Calculated properties

Q: What does vdW-DF-C09 give for PbSi3Sn4 (No. 8)?
A: The energy of mixing ΔE_mix (reference states: SiSn and PbSn, both in space group Cm) is 62.13 meV/atom.